Simulation summary

compound  symmetry  case  method  volumetric strain [%]
ZrMgTe2  P63/mmc, no. 194  P = 0.5 GPa  HSE06  -0.695